Simulation summary

GaSiTe3 [No. 12] by r2SCAN+rVV10 → electron effective mass me* at 24° to [101] 0.35 mₑ, me*[010] 0.45 mₑ, electron effective mass me* at 3° to [10−1] 0.95 mₑ
C14H14Br2O2Se [No. 2] by r2SCAN+rVV10 → effective electron mass m*e (∥ [101]) 2.1 mₑ, electron effective mass me* at 24° to [10−1] 19 mₑ
C16H13ClINO [P-1] by r2SCAN+rVV10 → electron effective mass at 15° from the a axis 2.9 mₑ, electron effective mass me* at 23° to [1−1−1] 6.2 mₑ, electron effective mass me* at 20° to [01−1] 20 mₑ
InAs3O9 [No. 9] by r2SCAN → me*[010] 0.47 mₑ, electron effective mass at 14° from the a axis 0.48 mₑ, me* at 14° from the ab-plane normal 0.51 mₑ